Within HSE06, Lu5ScWO12 (space group P1) (at the lattice parameters of YLu5WO12) is found to have a computed Eg of 4.49 eV.
Within PBEsol, In2B4As3N3 (space group P3m1) is found to have a computed Eg of 0.00 eV.